## tetragonal SrAg<sub>2</sub>O<sub>2</sub> (space group I4<sub>1</sub>/amd), conduction-band electrons
r2SCAN with spin–orbit coupling results
thermopower at 900 K for a doping level of 1e+18 cm⁻³: -641 μV K⁻¹
thermopower at 900 K for a doping level of 1e+19 cm⁻³: -442 μV K⁻¹
thermopower at 900 K for a doping level of 1e+20 cm⁻³: -247 μV K⁻¹
thermopower at 900 K for a doping level of 1e+21 cm⁻³: -81 μV K⁻¹

## Sc3RuPt2Ga3 (space group P-62m)
PBEsol with spin–orbit coupling results
a-axis resistivity at 300 K: 67 μΩ cm
ρ (I ∥ c) at 300 K: 86 μΩ cm

## monoclinic BaMn(AsO<sub>4</sub>)<sub>2</sub> (space group C2/m), at 300 kelvin
r2SCAN+U results
50% quantile of the κ<sub>L</sub>-weighted phonon frequency distribution for a 100 nm grain size: 140 cm⁻¹
90% quantile of the κ<sub>L</sub>-weighted phonon frequency distribution for a 100 nm grain size: 390 cm⁻¹

## Zn3(BO3)(PO4) (space group Cm)
r2SCAN results
vibrational Helmholtz free energy at 50 K: 87 meV atom⁻¹
vibrational Helmholtz free energy at 100 K: 86 meV atom⁻¹
vibrational Helmholtz free energy at 200 K: 77 meV atom⁻¹
vibrational Helmholtz free energy at 298 K: 62 meV atom⁻¹
vibrational Helmholtz free energy at 600 K: -17 meV atom⁻¹
vibrational Helmholtz free energy at 1000 K: -173 meV atom⁻¹

## BaSrGa4O8 (space group Imm2)
r2SCAN results
enthalpy of formation: -2.47 eV atom⁻¹

## trigonal barium borophosphate (BaBPO<sub>5</sub>) (space group P3<sub>1</sub>21)
r2SCAN results
max. EO coefficient r<sub>ij</sub>: 0.47 pm/V
maximum n³r: 2.17 pm/V
maximum n³r/ε with ε along the applied field: 0.28 pm/V

## hexagonal Ho<sub>3</sub>Rh<sub>9</sub>Sn<sub>3</sub>Si<sub>2</sub> (space group P-62m)
r2SCAN results
total e–ph coupling constant: 0.20
share of the total EPC constant due to the three lowest-frequency phonon branches: 39 %
T<sub>c</sub> (superconducting, no 4f moments): 0.00 K
anisotropic superconducting T<sub>c</sub> neglecting 4f magnetic moments: 0.00 K
phonon-enhanced Sommerfeld coefficient: 8.5 mJ/(K² mol of formula units)
N(E<sub>F</sub>) for both spins: 0.18 per eV per atom

## tetragonal MgGa<sub>2</sub>Te<sub>4</sub> (space group I-42m), at 300 kelvin
r2SCAN+rVV10 results
ω at 50% κ<sub>ph</sub> accumulation: 38 cm⁻¹
ω at 90% κ<sub>ph</sub> accumulation: 73 cm⁻¹

## HfPtGe (space group Pnma)
r2SCAN with spin–orbit coupling results
remark: The undoped crystal's own electrons and holes change the coefficient by 10 μV/K or more up to 10²⁰ per cm³ at 300 K, up to 10²¹ at 600 K and up to 10²¹ at 900 K, and the second set's often at heavier doping and lower temperature too. Those values, of which some even have their sign reversed, hang on the overlap, and on giving electrons and holes the same relaxation time. HSE06 gives these bands no gap
intrinsic thermopower at 300 K with a scattering rate proportional to the density of states: -16 μV K⁻¹
intrinsic thermopower at 600 K with a scattering rate proportional to the density of states: -33 μV K⁻¹
intrinsic thermopower at 900 K with a scattering rate proportional to the density of states: -38 μV K⁻¹

## pyrochlore yttrium zirconate, conduction-band electrons
r2SCAN with spin–orbit coupling results
thermopower at 600 K for a doping level of 1e+18 cm⁻³: -554 μV K⁻¹
thermopower at 600 K for a doping level of 1e+19 cm⁻³: -357 μV K⁻¹
thermopower at 600 K for a doping level of 1e+20 cm⁻³: -173 μV K⁻¹
thermopower at 600 K for a doping level of 1e+21 cm⁻³: -51 μV K⁻¹

## rhombohedral MnGe<sub>2</sub>Se<sub>4</sub> (space group R-3m), at 600 kelvin
r2SCAN+rVV10 results
ω at 50% κ<sub>ph</sub> accumulation: 62 cm⁻¹
ω at 90% κ<sub>ph</sub> accumulation: 102 cm⁻¹

## monoclinic Ba(BrO<sub>3</sub>)<sub>2</sub>·H<sub>2</sub>O (space group C2/c)
r2SCAN results
remark: without LO-TO splitting
maximum zone-center phonon frequency (no LO-TO splitting): 3654 cm⁻¹

## tetragonal Ag<sub>2</sub>MnAlTe<sub>4</sub> (space group I-4)
r2SCAN+rVV10 results
rms vibrational amplitude of tellurium in the c direction at 298 K: 0.148 Å
Te RMS displacement ⊥ c at 298 K: 0.145 Å

## triclinic titanium(IV) iodate (Ti(IO<sub>3</sub>)<sub>4</sub>) (space group P-1), at 300 kelvin
r2SCAN+rVV10 results
lattice thermal conductivity κ<sub>L</sub> in the a direction: 2.4 W/(m·K)
κ<sub>ph</sub> ∥ b: 1.4 W/(m·K)
κ<sub>ph</sub> ∥ c: 1.5 W/(m·K)

## Nb3Rh (space group Pm-3n)
r2SCAN results
dν/dP of the highest-wavenumber mode: 0.7 cm-1/GPa
mode Grüneisen parameter of the highest-frequency phonon: 0.48
minimum mode Grüneisen parameter for frequencies at or above 50 cm-1: 0.48
bulk modulus B: 213 GPa

## tetragonal AgAlSnTe<sub>4</sub> (space group I-4)
r2SCAN+rVV10 and r2SCAN results
maximum longitudinal piezoelectric modulus e: 0.17 C m⁻²
maximum longitudinal piezoelectric coefficient d<sub>33</sub>*: 4.6 pC/N
max. piezo charge constant d (shear mode): 14.8 pC/N
hydrostatic piezoelectric strain coefficient (magnitude): 0.0 pC/N
maximum longitudinal piezoelectric voltage coefficient g<sub>33</sub>*: 43.3 mV m/N
maximum piezoelectric coupling k² for the thickness mode: 0.4 %